First-principles data

According to DFT (PBEsol), TiVSi4 in P2/c (remark: doubtful: it includes the strain energy of another functional's geometry) has a ΔEf of -0.61 eV/atom.

According to DFT (PBE), Ni3Al4 in C2/m has a ΔEf of -0.39 eV/atom.

At the DFT (r2SCAN) level, KNaAlGaTe4 in I222 shows a ΔEf of -0.83 eV/atom.

According to LAK, V3MoO8 in Immm (remark: doubtful: it includes the strain energy of another functional's geometry) has a ΔEf of -2.59 eV/atom.